First-principles data

compound; system; theory; remark; result
H/Si(001)-(2×1) (fully covered apart from the reacting sites); "band of the bend of SiH bonded to three Si (4 modes per cell) at the reacting site after the step Cl* + H* → HCl(g) (with one atom from each of two neighbouring top atoms that aren't dimerised (SiH-Cl and SiH-H); each site atom also has an outer H), cell area 2.4 nm²"; r2SCAN+rVV10; the product may have lower forms; "intensity-weighted band centre (harmonic) 628 cm^-1; harmonic wavenumber after deuteration (H → D) 462 cm^-1"
α-cristobalite SiO2(101) with 4.9 single silanols per nm²; band of the symmetric Mo-Cl stretch of Cl bonded to Mo (one mode per cell) at the reacting site before the step O-MoCl4* + NH3 → O-MoCl3(NH2)* + HCl (earlier: MoCl5 binds at O-H and loses Cl as HCl), 1.6 nm² cell; r2SCAN+rVV10; such values missed their lab check in r2SCAN+rVV10; harmonic frequency ω 402 cm^-1